Computed values

Q: What does HSE06+D3(BJ) give for a 2D sheet of In3Ga3STe5 [Cm] (1L nanosheet)?
A: The m_e* is 0.29 m0.

Q: What does r2SCAN give for the neutral Ge vacancy (site 1 of 2) in Ge2HfTiO6 [R3m] (supercell size: 40 atoms, reference: pure elements)?
A: The E_form is 2.64 eV.